At the vdW-DF-cx level, a SnSi2CGe2(010) slab [Imm2] (5.8 Å film) (remark: doubtful: it includes the strain energy of another functional's geometry) shows a surface energy of 1.12 J/m2. According to r2SCAN+SOC, a TiAg2BaS4(010) slab [I222] (10.5 Å film) (remark: doubtful: it includes the strain energy of another functional's geometry) has a surface energy of 0.28 J/m2. At the PW91 level, a zinc-blende cadmium sulphide(110) slab (10.3 Å film) (remark: doubtful: it includes the strain energy of another functional's geometry) shows a surface energy of 0.37 J/m2. According to DFT-PBE, a NbTa2C3(10-10) slab [P-3m1] (13.7 Å film) has a surface energy of 3.24 J/m2.